DFT results

[rev-vdW-DF2//r²SCAN+rVV10] ClF3 adsorbed on amorphous HfO2 with 6.7 F per nm², coverage 0.84 per nm², reacted: split into F2Cl (on Hf) and F (on Hf), 1 Cl-F bond opened (remark: not checked against measurements; one small patch, and a learned potential made the glass; the surface is metastable, as it has a lower form; other products may be lower): adsorption energy of the reacted state relative to the gas-phase molecule (negative if exothermic) = -2.29 eV
[rev-vdW-DF2] BCl3(ads) on clean Nb(110), coverage 0.81 per nm², reacted: split into BCl (on Nb) and 2 × Cl (on Nb), 2 B-Cl bonds opened (remark: the same calculation in r2SCAN+rVV10 missed its lab check; other products may be lower): adsorption energy of the reacted state relative to the gas-phase molecule (negative if exothermic) = -4.72 eV
[vdW-DF2] ZrCl4 on unpassivated IrO2(110), coverage 0.83 per nm², reacted: split into ZrCl3 (on Ir and O) and Cl (on Ir), 1 Zr-Cl bond opened (remark: the same calculation in r2SCAN+rVV10 missed its lab check; the thin slab distorts; other products may be lower): adsorption energy of the reacted state relative to the gas-phase molecule (negative if exothermic) = -4.26 eV
[ωB97M-V//r²SCAN+rVV10] CO adsorbed on bare Si(111), with adatoms and rest atoms (2×2), coverage 0.65 per nm², reacted: its C on 2 Si, inserted into a surface bond, and in the surface 1 Si-Si bond opened (remark: the same calculation in r2SCAN+rVV10 missed its lab check; other products may be lower): adsorption energy of the reacted state relative to the gas-phase molecule (negative if exothermic) = -0.38 eV
[r²SCAN+rVV10] atomic N adsorbed on Pt(111), with a quarter layer of O in fcc hollows (2×2), coverage 0.94 per nm², reacted: NO (with O from the surface, on Pt) (remark: not checked against measurements; other products may be lower): adsorption energy of the reacted state relative to the gas-phase molecule (negative if exothermic) = -4.54 eV
[rev-vdW-DF2//r²SCAN+rVV10] Zr(NEtMe)4 adsorbed on β-Si3N4(0001) with 6.0 OH and 6.0 NH per nm², coverage 0.67 per nm², reacted: ZrC12H33N4 (with H from the surface, on O) (remark: not checked against measurements; the surface is metastable, as it has a lower form; other products may be lower): adsorption energy of the reacted state relative to the gas-phase molecule (negative if exothermic) = -1.78 eV
[r²SCAN+rVV10] trisilylamine adsorbed on bare Cu(100), coverage 0.99 per nm², reacted: split into Si3NH8 (on Cu) and H (on Cu), 1 Si-H bond opened (remark: this method missed its lab check; other products may be lower): adsorption energy of the reacted state relative to the gas-phase molecule (negative if exothermic) = -1.93 eV
[r²SCAN+rVV10] SiHMe3 adsorbed on bare hexagonal La2O3(0001), coverage 0.83 per nm², reacted: split into SiC3H9 (on O) and H (on La), 1 Si-H bond opened (remark: not checked against measurements; other products may be lower): adsorption energy of the reacted state relative to the gas-phase molecule (negative if exothermic) = -0.78 eV